Crystal; Case; Theory; Remark; Result
Si(001)-(2×1):H surface, apart from the reacting sites; "reaction SiH3* + H* → SiH2* + H2(g) (elimination from an adsorbed fragment; the group's H leaves with the other site's H, and its Si atom bonds to that site) at neighbouring atoms of two dimers in one row (Si-SiH3 and Si-H), 2.36 nm² supercell"; HSE06-D3(BJ)//r2SCAN+rVV10; not checked against measurements; "activation energy 3.14 eV; reverse barrier from the adsorbed products 1.92 eV"
SiOCH, modeled as methylated amorphous SiO₂ with 2.8 Si-CH₃ and 1.4 OH per nm²; reaction O-H* + Ru(dmpd)2 → O-Ru(dmpd)* + Hdmpd (Ru(dmpd)2 = bis(2,4-dimethylpentadienyl)ruthenium), surface cell area 1.45 nm²; ωB97M-V//r2SCAN+rVV10; "r2SCAN+rVV10 missed its lab check on barriers; one patch of a glass that a learned potential made; the saddle may be that of another motion; the slab may have a lower form"; "activation energy E_a referenced to the adsorbed state 1.49 eV; E_TS − E(separated reactants) 0.41 eV"